Simulation summary

| Crystal | Symmetry | System | Functional | Remark | Result |
|---|---|---|---|---|---|
| Ni2Pd2TiHf2Sb4 | P1 | Ag_Ni (site 1 of 2), 1/6 substitution | HSE06 | - | energy of substitution 1.66 eV |
| Pb4STeSe2 | P21/m | - | HSE06 | - | mean Se–neighbor distance (6 nearest neighbors) 3.098 Å; mean Te–neighbor distance (6 nearest neighbors) 3.204 Å |
| Ti2InN | - | (11-20) film, about 9 Å thick (on the ordered crystal's own axes), with Tl for the outermost In | r2SCAN | - | density of states within about 0.2 eV of the Fermi energy 0.536 states/eV per atom |
| IrRuSrO6 | P312 | Sr_i^{0}, cell size N_atoms = 27 | LDA | doubtful: the moment doesn't fit the electron count, so bands are partly filled on this k-mesh | theoretical energy gap between occupied and unoccupied states 0.000 eV |
| FePt4Pd | - | (101) film, about 11 Å thick, with Co for the outermost Pt | PBEsol | - | density of states within about 0.2 eV of the Fermi energy 1.247 states/eV per atom; spin polarization near E_F -29.60 %; maximum site-projected spin moment 2.998 μ_B |
| Ir4WTa3 | Pmmm | Cu_Ir (next to 4 Ir and 8 Ta), 1/16 substitution | r2SCAN+D3(BJ) | - | density of states within about 0.4 eV of the Fermi energy 0.581 states/eV per atom |
| (11-20)-oriented Zr2Se surface | P63/mmc | 5.2 Å thin film | HSE06 | - | theoretical band gap 0.00 eV |
| Pd4Mg3Sb | R-3m | Bi_Sb, 1/4 substitution | BEEF-vdW | doubtful: it includes the strain energy of another functional's geometry | energy of substitution 0.66 eV |